Calculated properties

TiN(100) with 2 O substituted for each N at 5.6 per nm², from the bare surface, recoil ejection of TiO from the surface, kick along the outward normal to the group TiO as a whole with ligands that it shared with its neighbours, which has 3 Ti-N, 2 Ti-O and 1 O-Ti bonds to the surface and whose Ti lies 1.77 Å below the highest atom, 0.71 nm² cell at 0 K, one trajectory after a recoil of 13.95 eV
functional: r2SCAN molecular dynamics
TiO kinetic energy perpendicular to the surface at 8.33 fs: 12.62 eV
TiO kinetic energy perpendicular to the surface at 17.35 fs: 10.11 eV
TiO kinetic energy perpendicular to the surface at 27.28 fs: 7.76 eV
TiO kinetic energy perpendicular to the surface at 38.16 fs: 6.09 eV
TiO kinetic energy perpendicular to the surface at 49.65 fs: 5.18 eV
TiO kinetic energy perpendicular to the surface at 62.89 fs: 4.56 eV